DFT results

compound  symmetry  system  method  remark  result
MgIrZn2  I-4m2, no. 119  substitutional Ag impurity at the Mg site, 1 in 9  PBEsol  -  density of states within about 0.4 eV of the Fermi level 0.376 states/eV per atom
(100) Ge11C surface  C2, no. 5  4.1 Å film  HSE06  doubtful  work function 4.6 eV
Sc3NiIn2  P4/mmm, no. 123  -  PBEsol  doubtful  largest spin moment on one atom 0.249 μB
Y6IrO12  R-3, no. 148  substitutional Lu impurity at the Y site, 1 in 12  vdW-DF2  -  net spin moment of the cell 5.998 μB; largest spin moment on one atom 1.572 μB
PdB11Si4  P1  close pair  r2SCAN  -  shortest distance between the two Pd atoms 3.002 Å
(11-20) TiVMo2N4 surface  P-6m2, no. 187  4.2 Å film  r2SCAN  -  mean distance to the nearest neighbour 1.987 Å; distance between the film's outermost nuclei 2.789 Å; shortest distance between two atoms 1.895 Å
Fe2NiGa  P4/mmm, no. 123  neutral antisite Fe on the Ga sublattice, 32-atom cell  LDA  -  density of states within about 0.4 eV of the Fermi level 0.917 states/eV per atom; spin polarisation near the Fermi level -34.10 %; net spin moment of the cell 41.34 μB; largest spin moment on one atom 2.413 μB
(100) BaIr2GaSn surface  P4/nmm, no. 129  4.4 Å film  r2SCAN  -  mean distance to the nearest neighbour 2.597 Å; distance between the film's outermost nuclei 2.900 Å; shortest distance between two atoms 2.389 Å
HgGeTe  P3m1, no. 156  substitutional Ga impurity at the Hg site, 11.1% Ga  r2SCAN+rVV10  -  density of states within about 0.4 eV of the Fermi level 0.263 states/eV per atom
Mg2CdAg3Cu2  C222  -  SevenNet-l3i5 (machine-learned potential)  -  shear modulus (Hill average) 18.92 GPa; Young's modulus (Hill average) 52.70 GPa; highest zone-centre vibration of the computed cell 245.4 cm⁻¹; energy of mixing from MgAg2Cu and MgCd2Cu in the I4/mmm structure -10.49 meV/atom; Poisson's ratio (Hill average) 0.393; longitudinal speed of sound in a polycrystal 3.782 km/s
(100) Fe5B2 surface  Cmmm, no. 65  5.8 Å film  PBEsol  -  surface energy 3.3 J/m²
Ga5AlN6  Pmm2  neutral Al vacancy, 48-atom cell, from the pure elements  r2SCAN  -  defect formation energy 9.3 eV
(100) VAlO3 surface  P2_1/m, no. 11  4.9 Å film  r2SCAN+D3(BJ)  not the ground state  net moment 0.4 μB per atom
MoCo2  P63/mmc  (10-10) surface, 4.0 Å film  HSE06  -  density of states within about 0.2 eV of the Fermi level 0.351 states/eV per atom; spin polarisation near the Fermi level -11.51 %; largest spin moment on one atom 2.019 μB
PtFeO2  R-3m  (11-20) surface, 8.3 Å film  PBEsol+DMFT  -  largest lasting moment of a d shell in the paramagnet 4.715 μB; largest instantaneous moment of a d shell 4.743 μB
Ba2PN3  P-1, no. 2  substitutional Pb impurity at the Ba site (11-fold site), 1 in 12  HSE06  -  lattice constant a 5.930 Å; lattice constant b 6.253 Å; lattice constant c 6.940 Å; change in volume per atom 0.261 %
TiFe2Co5  I4/mmm, no. 139  neutral antisite Fe on the Ti sublattice, 32-atom cell, from the pure elements  PBEsol  doubtful  defect formation energy 1.2 eV
Ti4P5  I4/m, no. 87  -  rVV10  -  density of states within about 0.4 eV of the Fermi level 0.462 states/eV per atom
tantalum monophosphide  I4_1md, no. 109  substitutional Cl impurity at the P site, 1 in 18  PET-OMAD-S (machine-learned potential)  -  substitution energy 2.0 eV
ScPtIn2  Cmcm  (001) surface, 3.8 Å film  r2SCAN  -  mean distance to the nearest neighbour 2.817 Å; distance between the film's outermost nuclei 3.010 Å; shortest distance between two atoms 2.804 Å
CsCl-type TiRu  -  substitutional Si impurity at the Ti site, 1 in 16  HISS  -  density of states within about 0.4 eV of the Fermi level 0.099 states/eV per atom
CaTi2O4-type magnesium aluminium oxide  -  substitutional Sb impurity at the Mg site, 1 in 10  r2SCAN+D3(BJ)-ATM  -  substitution energy 9.6 eV
Ca4PtAu  P4/mmm, no. 123  -  r2SCAN+D3(BJ)  -  density of states within about 0.2 eV of the Fermi level 0.423 states/eV per atom
Co2AuSi4  R-3m  Ag substituting for Au, 1 in 4  vdW-DF-C09  doubtful: it includes the strain energy of another functional's geometry  substitution energy 0.6 eV
Mg2Cd2HgS5  Cm, no. 8  -  HSE06  -  volume 24 Å³ per atom
Hf3Te  P1, no. 1  neutral Hf vacancy (next to 10 Hf and 3 Te), 32-atom cell, Hf-rich  r2SCAN  -  defect formation energy 2.1 eV
Y8As4P3S  R-3m, no. 166  substitutional Sb impurity at the P site, 1 in 6  OFR2  doubtful: it includes the strain energy of another functional's geometry  substitution energy 1.4 eV
SnSi8C  Cm  neutral Si vacancy (site 1 of 8), 30-atom cell  BLYP  -  density of states within about 0.4 eV of the Fermi level 0.289 states/eV per atom
Sn3PbSSeTe2  I4mm  -  PBEsol  -  energy of formation -0.4 eV per atom
(110) Sr2HgGe surface  Fm-3m, no. 225  10.9 Å film  r2SCAN  -  electron affinity 2.7 eV
BaPbHgO2Br2  Cm  (010) surface, 8.2 Å film  r2SCAN  -  surface energy 0.4 J/m²
Sr2Nb2O7  C2/m  neutral Nb vacancy, 33-atom cell  r2SCAN  -  computed gap between filled and empty levels 1.114 eV